First-principles data

We ran r2SCAN + spin-orbit coupling on RbKPdH2 (I4mm) and found that its spin-splitting energy ΔE (VB) is 0.00 meV and its spin splitting Δ_CB is 6 meV.
We ran r2SCAN + spin-orbit coupling on trigonal BaAl2Ti2O8 (barium aluminum titanium oxide) (P-3) and found that its spin-splitting energy ΔE (VB) is 0.00 meV, its spin-splitting parameter α of the valence band is 0.00 eV Å, its spin splitting Δ_CB is 0.00 meV and its linear spin-splitting coefficient of the conduction band is 0.00 eV Å.
When trigonal Bi3SeBr7 (P3m1) is calculated with r2SCAN + spin-orbit coupling, the spin-splitting energy ΔE (VB) is 9 meV, the spin splitting Δ_CB is 28 meV and the linear spin-splitting coefficient of the conduction band is 0.45 eV Å.
We ran r2SCAN + spin-orbit coupling on tetragonal Zr2Ni2InBi intermetallic (I-42d) and found that its spin-splitting energy ΔE (VB) is 0.00 meV, its spin splitting Δ_CB is 14 meV and its linear spin-splitting coefficient of the conduction band is 0.34 eV Å.
When C4H9Li2MoNO9 (C2/m) is calculated with r2SCAN + spin-orbit coupling, the spin-splitting energy ΔE (VB) is 0.00 meV, the spin-splitting parameter α of the valence band is 0.00 eV Å, the spin splitting Δ_CB is 0.00 meV and the linear spin-splitting coefficient of the conduction band is 0.00 eV Å.
We ran r2SCAN + spin-orbit coupling on monoclinic Sr2LaPaBi4 intermetallic (P2/m) and found that its spin-splitting energy ΔE (VB) is 0.00 meV, its spin-splitting parameter α of the valence band is 0.00 eV Å, its spin splitting Δ_CB is 0.00 meV and its linear spin-splitting coefficient of the conduction band is 0.00 eV Å.
We ran r2SCAN + spin-orbit coupling on CsRbSiTe3 (C2/m) and found that its spin-splitting energy ΔE (VB) is 0.00 meV, its spin-splitting parameter α of the valence band is 0.00 eV Å, its spin splitting Δ_CB is 0.00 meV and its linear spin-splitting coefficient of the conduction band is 0.00 eV Å.
When monoclinic C4H10N12O2 (Cc) is calculated with r2SCAN + spin-orbit coupling, the spin-splitting energy ΔE (VB) is 0.00 meV and the spin splitting Δ_CB is 0.00 meV.